Computed values

Li2Nb2O3Te3 (R3, rhombohedral); PBEsol; volume per atom: 18.2 Å3/atom
PtRhTa6 (P4/mmm, tetragonal); r2SCAN; volume per atom: 17.2 Å3/atom